{"compound": "amorphous 3:2:1 indium-gallium-zinc oxide", "system": "nearest metal to an H on metal at interstitial H (charge -1)", "method": "HSE06 ΔSCF on r2SCAN geometries", "remark": "not checked against measurements; a learned potential made the glass; some sites include a lasting rearrangement of the glass; most sites probably have a lower form", "scatter (1σ) of the core-level Ga 2p binding-energy shift (over 9 sites where that is Ga) [eV]": 0.15, "scatter (1σ) of the core-level Zn 2p binding-energy shift (over 7 sites where that is Zn) [eV]": 0.21}
{"compound": "amorphous Ga2O3", "system": "metal atom (of those within 4 Å) whose 1s level changes most at interstitial H (charge +1)", "method": "LAK ΔSCF on r2SCAN geometries", "remark": "not checked against measurements; a learned potential made the glass; some sites include a lasting rearrangement of the glass", "scatter (1σ) of the core-level Ga 2p binding-energy shift (over 31 sites where that is Ga) [eV]": 0.30}